zinc blende Zn0.67Mg0.33O with Be on 16.7% of the cation sites (stress-free, one quasi-random Zn24Mg16Be8O48 cell) was studied in DFT-LDA (remark: not checked against measurements), where its unit-cell parameter a equals 4.373 angstrom. Within DFT-LDA, a (111) superlattice of perovskite SrTiO3 and SrSnO3 (1 and 1 cation planes in turn, stress-free, space group P21/c, pseudocubic axes a ≤ b ≤ c) (remark: not checked against measurements) is found to have a cell parameter a of 3.923 angstrom, a length of lattice vector b of 3.933 angstrom, a cell parameter along the c axis of 3.933 angstrom, a cell volume per formula unit of 60.70 Å3, a mean interoctahedral B–X–B bond angle of 162.3 degrees and a maximum deviation from 90° of the angles between lattice vectors of 0.2 degrees. Within DFT-LDA, polar orthorhombic (Pca21) ZrO2 with Sc on 12.5% of the cation sites and Nb on 12.5% of the cation sites (relaxed lattice parameters and positions (zero stress), one Zr24Sc4Nb4O64 SQS, no configurational averaging) (remark: not checked against measurements) is found to have a unit-cell parameter a of 5.188 angstrom, a unit-cell dimension along the b axis of 4.981 angstrom and a unit-cell edge c of 5.004 angstrom. layered hexagonal (held flat) AlN with Sc on 16.7% of the cation sites (clamped to the wurtzite phase's (0001) plane at +3% biaxial strain, one quasi-random Al40Sc8N48 cell) was studied in DFT-LDA (remark: not checked against measurements), where its unit-cell parameter a equals 3.258 angstrom and its unit-cell edge c equals 4.260 angstrom. Zn-doped wurtzite Al0.75Sc0.25N with 6.25% cation substitution and compensating N vacancies on 2.08% of N sites (relaxed lattice parameters and positions (zero stress), one Al33Sc12Zn3N47 SQS, no configurational averaging) was studied in GGA-PBEsol (remark: not checked against measurements), where its unit-cell parameter a equals 3.240 angstrom and its unit-cell edge c equals 5.028 angstrom. layered hexagonal Al0.75Sc0.25N alloyed with In (16.7% of the cation sublattice), flat layers imposed (relaxed lattice parameters and positions (zero stress), one Al28Sc12In8N48 SQS, no configurational averaging) was studied in r²SCAN+rVV10 (remark: not checked against measurements), where its unit-cell parameter a equals 3.465 angstrom and its unit-cell edge c equals 4.400 angstrom. In-doped wurtzite Al0.67Sc0.33N with In on 16.7% of cation sites (relaxed lattice parameters and positions (zero stress), one Al24Sc16In8N48 SQS, no configurational averaging) was studied in DFT-LDA (remark: not checked against measurements), where its unit-cell parameter a equals 3.303 angstrom and its unit-cell edge c equals 5.077 angstrom. Within r2SCAN meta-GGA, a random bcc W0.25Ta0.75 alloy is found to have an a-axis lattice parameter of 3.265 angstrom, a mean Ta-Ta bond length of 2.847 angstrom, an average Ta-W nearest-neighbor distance of 2.808 angstrom and a mean W-W bond length of 2.786 angstrom.